Calculations on a sheet of MoSe2 (-2.4% uniaxial strain in its plane, at right angles to a shortest lattice vector) with DFT-LDA yield a theoretical band gap of 1.6 eV.
With GGA-PBEsol, we obtain for TaVN2 in Amm2 (+1.6% biaxial strain in the (001) plane) a theoretical band gap of 0.0 eV.
With GGA-PBE, we obtain for Hf₄SnZr₃ in Pmm2, no. 25 a theoretical band gap of 0.0 eV.
Calculations on As₂CdMg₂ in P3̄m1, no. 164 with SCAN yield a theoretical band gap of 0.6 eV.